[r²SCAN-D4//ωB97X-D3(BJ)] reactant complex of the gas-phase ligand exchange Sb(N(CH3)2)3 + Al(CH3)3 → Sb(N(CH3)2)2(CH3) + Al(N(CH3)2)(CH3)2, singlet state (remark: not checked against measurements): ΔH_298 with respect to the isolated reactants = -104.8 kJ mol⁻¹
[PBE0-D3(BJ)//ωB97X-D3(BJ)] reactant complex of the gas-phase abstraction Ti(N(CH3)2)3Cp + OH → Ti(CH3NCH2)(N(CH3)2)2Cp + H2O, spin doublet (remark: not checked against measurements): ΔH_298 with respect to the isolated reactants = -158.9 kJ mol⁻¹
[PW6B95-D3(BJ)//ωB97X-D3(BJ)] an intermediate of the gas-phase ligand exchange TiH3Cl + BH3 → TiH4 + BH2Cl, singlet, with both the old and the new bonds (remark: not checked against measurements): ΔH_298 with respect to the isolated reactants = -93.9 kJ mol⁻¹
[r²SCAN-D4//ωB97X-D3(BJ)] reactant complex (RC) of the protolysis RhClF₂(g) + HF(g) → RhF₃(g) + HCl(g), in the S = 1 spin state (remark: not checked against measurements): ΔH_298 with respect to the isolated reactants = -58.1 kJ mol⁻¹
[ωB97M-V//ωB97X-D3(BJ)] the product complex of the gas-phase ligand exchange RhHCl2 + AlH3 → RhH2Cl + AlH2Cl, triplet (remark: not checked against measurements): ΔH_298 with respect to the isolated reactants = -220.4 kJ mol⁻¹
[ωB97M-V//ωB97X-D3(BJ)] reactant-side complex (gas-phase silylation, Ta(CH₃)₃Cl₂ + Si₂H₆ → Ta(SiH₃)(CH₃)₂Cl₂ + SiH₃CH₃), singlet state (remark: not checked against measurements): ΔH_298 with respect to the isolated reactants = -9.4 kJ mol⁻¹
[r²SCAN-D4//ωB97X-D3(BJ)] reactant adduct in the vapor-phase ligand-exchange step SiF(CH₃)₃ + Al(CH₃)₃ → Si(CH₃)₄ + Al(CH₃)₂F, singlet state (remark: not checked against measurements): ΔH_298 with respect to the isolated reactants = -51.6 kJ mol⁻¹
[r²SCAN-D4//ωB97X-D3(BJ)] the product complex of the gas-phase protolysis Ru(OH)2F3 + H2O → Ru(OH)3F2 + HF, doublet (remark: not checked against measurements): ΔH_298 with respect to the isolated reactants = -77.4 kJ mol⁻¹
[ωB97M-V//ωB97X-D3(BJ)] an intermediate of the gas-phase ligand exchange Rh(CH3)F5 + Al(CH3)3 → Rh(CH3)2F4 + Al(CH3)2F, quartet, whose only reacting bonds are the old Al-C and the new Al-F, off the path (remark: not checked against measurements; a species has a lower, rearranged form; a species is a high-lying quartet, not what would really form): ΔH_298 with respect to the isolated reactants = -502.3 kJ mol⁻¹
[PBE0-D3(BJ)//ωB97X-D3(BJ)] the product complex of the gas-phase ligand exchange AlH(CH3)2 + Al(N(CH3)2)3 → AlH(N(CH3)2)(CH3) + Al(N(CH3)2)2(CH3), singlet (remark: not checked against measurements): ΔH_298 with respect to the isolated reactants = -246.3 kJ mol⁻¹
[ωB97M-V//ωB97X-D3(BJ)] reactant complex (RC) of the protolysis RhCl₂F(g) + HF(g) → RhClF₂(g) + HCl(g), in the S = 1 spin state (remark: not checked against measurements): ΔH_298 with respect to the isolated reactants = -47.5 kJ mol⁻¹
[r²SCAN-D4//ωB97X-D3(BJ)] an intermediate of the gas-phase reaction Si(OCH3)3(CH2CH2CH3) + cyclo[NHSiH2NHSiH2] → Si(OCH3)2(CH2CH2CH3)(NHSiH2NHSiH2OCH3), singlet, with both the old and the new bonds; second reactant: a molecular model of a silazane ring of two Si; surface modeled: silicon nitride (remark: not checked against measurements; a structure keeps a stray imaginary mode): ΔH_298 with respect to the isolated reactants = 10.3 kJ mol⁻¹
[r²SCAN-D4//ωB97X-D3(BJ)] the reactant complex of the gas-phase reaction Hf(CH3O)(MeCp)2(CH3) + Si(O)(OSiH3)2 → Hf(OSi(CH3)(OSiH3)2)(CH3O)(MeCp)2, singlet; second reactant: a molecular model of a silanone, which is an Si=O; surface modeled: silica (remark: not checked against measurements): ΔH_298 with respect to the isolated reactants = -104.8 kJ mol⁻¹
[r²SCAN-D4//ωB97X-D3(BJ)] an intermediate of the gas-phase ligand exchange Al(C2H5)F2 + Zn(C2H5)2 → Al(C2H5)2F + Zn(C2H5)F, singlet, with both the old and the new bonds (remark: not checked against measurements): ΔH_298 with respect to the isolated reactants = -81.9 kJ mol⁻¹
[ωB97M-V//ωB97X-D3(BJ)] product complex of the gas-phase ligand exchange Ni(CH2CHCH2)Cp + SiCl(CH3)3 → NiCpCl + Si(CH2CHCH2)(CH3)3, singlet state (remark: not checked against measurements): ΔH_298 with respect to the isolated reactants = 8.4 kJ mol⁻¹
[PW6B95-D3(BJ)//ωB97X-D3(BJ)] post-reactive complex for SiH₂I₂ + Al(C₂H₅)₃ → SiH₂ICH₂CH₃ + Al(C₂H₅)₂I (ligand exchange, gas phase), singlet state (remark: not checked against measurements): ΔH_298 with respect to the isolated reactants = -153.7 kJ mol⁻¹